With r2SCAN with half a core hole, we obtain for an O atom (of a hydroxyl; neighbours Ga at 1.93 Å (which has 4 O), Ga at 2.03 Å (5 O), In at 2.46 Å (6 O); H at 0.997 Å; 1.0 Å from the defect) at interstitial H (charge +1; as a hydroxyl; nearest metals Ga at 2.5 Å, In at 2.6 Å, Ga at 2.6 Å, Ga at 2.7 Å and In at 2.8 Å) in amorphous In-Ga oxide (In:Ga = 1:5) (1 eV broadening, energy scale calibrated to ZnO's measured peak) (remark: not checked against measurements; a learned potential made the glass) an oxygen K-edge photoabsorption cross section at peak 1 of 2 of 0.87 Mb and an O K-edge XANES peak height (absolute cross section, 2nd of 2 peaks) of 1.39 Mb.

Calculations on ruthenium atoms randomly occupying zirconium lattice sites in ZrN (space group Fm-3m) (Zr-site fraction 6%, overall site fraction 2.9/100, no phonons, direction-averaged) with r2SCAN + Kubo-Greenwood on PBEsol geometries yield a ρ0 of 33.1 uOhm cm and a specific residual resistivity of the defects ρ0/c of 11 μΩ cm per % of sites.